Simulation summary

With DD-PBE0 on HSE06 geometries, we obtain for a Ca-for-Al substitution complexed with a H interstitial defect (Ca_Al–Hᵢ) in alpha-Al₂O₃ (charge +2, spin 1, about C1 symmetry, nucleus: Al with 6 O at 1.80 to 2.19 Å, 2.19 Å from the atom with the most spin) a ²⁷Al CQ of -6.67 MHz and an integrated spin magnetization in the atom's Voronoi volume of -0.008 electrons.
With DD-PBE0 on HSE06 geometries, we obtain for an O-for-N substitution complexed with a Zr-for-Al substitution (O_N–Zr_Al) in wurtzite AlN (#186) (charge -1, spin 1/2, about Cs symmetry, nucleus: Al with 4 N at 1.85 to 1.89 Å, 3.32 Å from the atom with the most spin, mean of 2 alike) a ²⁷Al CQ of -2.46 MHz and an integrated spin magnetization in the atom's Voronoi volume of 0.006 electrons.